With ωB97X-D3(BJ), we obtain for the gas-phase ligand exchange RhHCl2 + AlH3 → RhH2Cl + AlH2Cl an entropy of reaction at 298 K and 1 bar of -0.5 J/(mol K) and a ΣZPE(products) − ΣZPE(reactants) of 8.2 kJ/mol.
Calculations on the protonolysis reaction ScBr$_3$(g) + CH$_3$OH(g) → Sc(CH$_3$O)Br$_2$(g) + HBr(g) with ωB97X-D3(BJ) yield an entropy of reaction at 298 K and 1 bar of -2.3 J/(mol K).
Calculations on the gas-phase reaction Lu(OMe)3 → LuH(OMe)2 + HCHO with PBE0-D3(BJ) (remark: not checked against measurements) yield a reaction entropy at 298 K and 1 bar of 162 J/(mol K).
With ωB97X-D3(BJ), we obtain for the gas-phase ligand exchange Sc(N(CH3)2)3 + AlCl3 → Sc(N(CH3)2)2Cl + Al(N(CH3)2)Cl2 an entropy of reaction at 298 K and 1 bar of 10.0 J/(mol K) and a ΣZPE(products) − ΣZPE(reactants) of 4.7 kJ/mol.